Ca2RhO3 [Immm] was studied in DFT (r2SCAN), where its formation energy equals -2.36 eV atom⁻¹.